DFT results

Ta3Mo [#11]; HSE06 (remark: doubtful: it includes the strain energy of another functional's geometry); formation energy per atom: -0.13 eV/atom
Mg4TiPt5 [#123]; r²SCAN-L (remark: doubtful: it includes the strain energy of another functional's geometry); formation energy per atom: -0.88 eV/atom
TiNb3MoNi [#139]; r2SCAN; formation energy per atom: -0.12 eV/atom
Nb6Cr7 [#166]; r2SCAN; formation energy per atom: 0.16 eV/atom
Cd5STe4 [#160]; SevenNet-0 (machine-learned potential); formation energy per atom: -0.49 eV/atom
Ge9C [#8]; PET-OMAD-S (machine-learned potential); formation energy per atom: 0.20 eV/atom
Sc4PtIn3 [#123]; r²SCAN+SOC (remark: doubtful: it includes the strain energy of another functional's geometry); formation energy per atom: -0.74 eV/atom
BaAs2Te2Se6 [#2]; HSE06; formation energy per atom: -0.41 eV/atom
OsRu8As6 [R-3]; PBEsol; formation energy per atom: -0.02 eV/atom
K2Li4SbAs [Pmm2]; LDA; formation energy per atom: -0.65 eV/atom
Cu2HgGeSTe3 [Cm]; PBEsol; formation energy per atom: -0.14 eV/atom
Ga4P3Bi [#215]; HSE06; formation energy per atom: -0.29 eV/atom
Cd7HgSe7Te [#156]; LDA; formation energy per atom: -0.47 eV/atom
K2UBr6 [#225]; MS-PBEl (remark: doubtful: it includes the strain energy of another functional's geometry); formation energy per atom: -1.51 eV/atom
Zr3RhCu2Al3 [#189]; MS-PBEl (remark: doubtful: it includes the strain energy of another functional's geometry); formation energy per atom: -0.64 eV/atom
Au4Cu2Li2Zn [#12]; HSE06; formation energy per atom: -0.29 eV/atom